With r2SCAN meta-GGA, we obtain for Sn₂InBa in Pnma a total DOS at the Fermi energy calculated with SOC of 0.35 per eV per atom.
With r2SCAN meta-GGA, we obtain for AuPdZr₂ in Pmc2₁ a bulk modulus under hydrostatic loading of 139 GPa.
Calculations on RhYLa₂ in Pnma with r2SCAN meta-GGA yield a La 5d PDOS per atom integrated over occupied states of 2.3, a centroid of the occupied La 5d PDOS (E_F = 0) of -1.51 eV, a La 4f PDOS per atom integrated over occupied states of 0.1, a centroid of the occupied La 4f PDOS (E_F = 0) of -1.63 eV, an Y 4d PDOS per atom integrated over occupied states of 1.7 and a centroid of the occupied Y 4d PDOS (E_F = 0) of -1.40 eV.
Calculations on K3Ce3US8 in R-3m with r2SCAN+rVV10 yield a magnitude of the Ce spin magnetic moment with spin-orbit coupling of 0.98 μB, a magnitude of the U spin magnetic moment with spin-orbit coupling of 1.78 μB and a total m_s (with SOC) of 4.85 μB per formula unit.
With r2SCAN meta-GGA, we obtain for Zr2RhIr in Cmcm an average interband ε₂ between 800 and 2500 nm of 34.
With r2SCAN meta-GGA, we obtain for GaAuSrBa in Amm2 a mean Bader atomic volume of barium of 32.1 Å^3, a mean Bader atomic volume of strontium of 23.9 Å^3, a mean Bader atomic volume of gold of 39.8 Å^3 and a mean Bader atomic volume of gallium of 34.3 Å^3.
With r2SCAN+rVV10, we obtain for HgCaTlBr₅ in C2/c a mean Bader atomic volume of thallium of 33.6 Å^3, a mean Bader atomic volume of calcium of 13.8 Å^3, a mean Bader atomic volume of mercury of 26.3 Å^3 and a mean Bader atomic volume of bromine of 39.7 Å^3.
Calculations on GaAuTi₆ in Pm-3 with r2SCAN meta-GGA yield an atomic volume of 16.3 Å³/atom.
Calculations on Rh₄Ni₅V₄ in I4/m with r2SCAN meta-GGA yield a CIELAB lightness of 86, an a* (CIELAB colour) of -1, a CIE b* of -1 and a CIELAB chroma C* of 1.
With r2SCAN meta-GGA, we obtain for Co₁₆Zr₆Si₇ in Fm-3m a C11 of 370 GPa, a C12 of 106 GPa and a C44 of 111 GPa.
Calculations on Zr3AuO in Cmcm with r2SCAN meta-GGA yield a (ρλ)_max (worst transport axis) of 26.4 ×10⁻¹⁶ Ω m².
With r2SCAN meta-GGA, we obtain for Ga₃CuYb in C2/m (remark: metallic, and in good metals electrons carry most of the heat) a B/G ratio of 2.04, a longitudinal sound velocity v_L of 3.99 km s⁻¹, a speed of sound (transverse waves) of 2.18 km s⁻¹, a v_m of 2.43 km s⁻¹, a T_D of 277 K and a minimum lattice thermal conductivity of 0.68 W/(m·K).